First-principles data

DFT (PBE) run on NiCuSe2S2 (space group P2/m), (110)-oriented surface, t_film = 11.6 Å finished: density of states within about 0.2 eV of the Fermi energy = 0.583 states/eV per atom
PET-OMat-S (machine-learned potential) run on FeNiB2 (space group Amm2), (010) surface, 7.3 Å film finished: surface formation energy = 2.85 J m-2
rigid-ion Morse (force field) run on ordered Ni2Si0.5Ge0.5O4 (space group F-43m) finished: isotropic shear modulus μ (Hill approximation) = 97.89 GPa, Hill-averaged Young's modulus = 250.9 GPa, largest normal-mode wavenumber at the simulation cell's Brillouin-zone center = 910.4 cm⁻¹, mixing energy relative to Ni2GeO4 and Ni2SiO4 in the Fd-3m structure = 5.276 meV per atom, isotropic Poisson ratio (VRH) = 0.282, longitudinal wave velocity of the polycrystalline aggregate = 7.583 km/s
revPBE run on tetragonal HfO2, (100)-oriented surface, t_film = 5.4 Å finished: surface formation energy = 1.64 J m-2
DFT (PBE) run on wurtzite CdSe (space group P63mc), (11-20)-oriented surface, t_film = 8.6 Å (remark: doubtful: it includes the strain energy of another functional's geometry) finished: surface formation energy = 0.23 J m-2
PET-OMat-S+D3(BJ) (machine-learned potential) run on B2AsSb (space group R3m), Ge substituting for Sb, 1/7 substitution finished: substitutional energy = -0.43 eV
r2SCAN meta-GGA run on A15 Mo3Ir, Pt substituting for Ir, 25% Pt substitution finished: lattice parameter along the a axis = 4.978 Å, mean distance between the dopant and its 12 nearest neighbours = 2.792 Å, change in average atomic volume = 0.242 %
rev-vdW-DF2 run on ordered W0.75Mo0.25Ge0.25Si1.75 (space group Pm), neutral Si vacancy (site 6 of 7), 24 atoms per supercell finished: density of states within about 0.4 eV of the Fermi energy = 0.378 states/eV per atom
PET-OMat-S (machine-learned potential) run on Ge3Si6C (space group Cm), neutral H interstitial, 30-atom cell, from the pure elements finished: ΔEf = -0.25 eV
DFT (PBEsol) run on Ta2S5 (space group Pmmn), (010) surface, 14.6 Å film finished: WF = 5.37 eV
DFT (PBEsol) run on Li6VPO8 (space group Pm) finished: ρ_calc = 2.593 g/cm³, mean nearest-neighbour distance = 1.749 Å, lattice parameter along the a axis = 4.878 Å, cell parameter along the b axis = 6.204 Å, c = 5.324 Å, cell angle beta (conventional cell) = 90.02 degrees
DFT-LDA run on Mo (space group Im-3m), (001)-oriented surface, t_film = 7.8 Å finished: density of states within about 0.2 eV of the Fermi energy = 1.360 states/eV per atom
DFT (PBEsol) run on sodium carbide (NaC) (space group I41/acd), (110)-oriented surface, t_film = 11.9 Å finished: E_vac − E_VBM = 4.94 eV
AM05 run on ordered TiPtGe0.5Si0.5 (space group R3m), (11-20)-oriented surface, t_film = 8.3 Å finished: E_vac − E_VBM = 3.85 eV
DFT (PBE) run on ordered InSb0.75As0.25 (space group P-43m) finished: lattice parameter along the a axis = 6.528 Å
DFT (PBEsol) run on ZnTe, (10-10) film, about 7 Å thick, with O for the outermost Te finished: mean nearest-neighbour distance = 2.135 Å, vertical distance between the top and bottom atoms = 3.143 Å, substituent–host NN distance in the slab = 1.870 Å
DFT (PBE) run on Ta4Nb4CP7 (space group Imm2) finished: formation enthalpy = -0.84 eV per atom
PBE+D3(BJ) run on Hf3S2Se2Te2 (space group C2/m), sheet, 2 layers finished: WF = 4.92 eV
PBE+D4 run on silver copper aluminum oxide (AgCuAl2O4) (space group P-6m2), (11-20)-oriented surface, t_film = 4.4 Å finished: electron affinity = 3.65 eV
SCAN run on RbSn2AsBr2 (space group P-6m2), Cl substituting for Br, 1 in 8 finished: theoretical HOMO-LUMO gap = 0.139 eV
AM05 run on ordered PbS0.8Se0.2 (space group Immm), (100)-oriented surface, t_film = 6.4 Å (remark: doubtful: it includes the strain energy of another functional's geometry) finished: surface formation energy = 0.58 J m-2
AM05 run on Ba4Hf2Zr2S11O (space group I4/mmm) finished: electron effective mass m* = 0.24 m_0
DFT (PBE) run on ZrN (space group I4/mmm), V substituting for Zr, under +3% of biaxial strain in the (001) plane, 1 in 16 finished: substitutional energy = 2.36 eV
DFT (PBEsol) run on Hf4Al2CN (space group P-3m1), (11-20)-oriented surface, t_film = 4.8 Å finished: density of states within about 0.2 eV of the Fermi energy = 0.653 states/eV per atom